DFT results

Compound & Symmetry & System & Method & Remark & Result \\
\hline
Nb4VN5 & P-6m2, no. 187 & neutral vacancy on the nitrogen sublattice (v_{N}) (site 1 of 3), 40-atom cell, from the pure elements & vdW-DF2 & doubtful: it includes the strain energy of another functional's geometry & energy of formation 3.93 eV \\
NpAsS & P4/nmm, no. 129 & - & HISS & - & near-Fermi-level density of states (DOS, window half-width ≈ 0.2 eV) 0.156 states/eV per atom; DOS spin polarization near EF 44.24 %; largest on-site spin moment 3.572 μ_B \\
HfWSi & Pnma, no. 62 & tungsten-site chromium (CrW), 1 in 8 & HSE06 & - & energy of substitution 1.12 eV \\
Ba10Bi4O3 & I4/mmm, no. 139 & bismuth-site indium (InBi) (9-fold site), 1 in 8 & PBEsol & - & near-Fermi-level density of states (DOS, window half-width ≈ 0.4 eV) 0.430 states/eV per atom \\
Ta2W & Cmcm, no. 63 & - & HSE06 & - & near-Fermi-level density of states (DOS, window half-width ≈ 0.2 eV) 0.669 states/eV per atom \\
TaWN2 & Cmc21 & (010) surface, 8.7 Å film & LDA & doubtful: it includes the strain energy of another functional's geometry & E_surf 2.90 J m⁻² \\
BaAu2InSn & - & (100) slab, about 9 Å thick & PBEsol & - & lattice parameter a 4.632 Å; lattice parameter b 11.88 Å; mean distance to the closest neighbouring atom 2.893 Å; thickness t measured between outermost atomic centres 7.304 Å \\
MgAl2B6 & - & (10-10) film, about 14 Å thick ({11-20} on the underlying hexagonal axes), with Ga for the outermost Al & HSE06 & - & near-Fermi-level density of states (DOS, window half-width ≈ 0.2 eV) 0.135 states/eV per atom \\
Fe5Pt4Pd & P2/m, no. 10 & - & PBEsol & - & lattice parameter a 4.590 Å; lattice parameter b 2.676 Å; lattice constant c 10.96 Å; ρ 14.49 g/cm³; mean distance to the closest neighbouring atom 2.649 Å; angle β between the conventional lattice vectors a and c 97.06 degrees \\
Cu2In & Fd-3m, no. 227 & neutral vacancy on the copper sublattice (VCu), 24-atom cell & HSE06 & doubtful & near-Fermi-level density of states (DOS, window half-width ≈ 0.4 eV) 0.284 states/eV per atom \\
InAl5P2As4 & P1, no. 1 & neutral vacancy on the arsenic sublattice (VAs) (site 3 of 4), 24-atom cell & r2SCAN & - & avg. 1NN radial relaxation around the defect (+ outward, − inward) -0.107 Å; largest displacement of a host atom 0.773 Å \\
LaPd & Pnma, no. 62 & - & M06-SX & - & near-Fermi-level density of states (DOS, window half-width ≈ 0.4 eV) 0.552 states/eV per atom \\